According to scalar-relativistic MP2, the S + Ag system (two neutral atoms in free space) (lowest electronic state found, relative to the separate atoms) (remark: not checked against measurements) has an interaction energy (0.25 Å apart) of 8059.6 eV, an interaction energy (0.3 Å apart) of 5359.1 eV, an interaction energy (0.35 Å apart) of 3718.3 eV, an interaction energy (0.4 Å apart) of 2597.9 eV, an interaction energy (0.45 Å apart) of 1862.3 eV and an interaction energy (0.5 Å apart) of 1371.9 eV.

According to scalar-relativistic Hartree-Fock, the V + Cs system (two neutral atoms in free space) (lowest electronic state found, relative to the separate atoms) (remark: not checked against measurements) has an interaction energy (0.7 Å apart) of 659.8 eV, an interaction energy (0.8 Å apart) of 421.7 eV, an interaction energy (0.9 Å apart) of 281.4 eV, an interaction energy (1 Å apart) of 188.6 eV, an interaction energy (1.1 Å apart) of 126.1 eV and an interaction energy (1.2 Å apart) of 86.11 eV.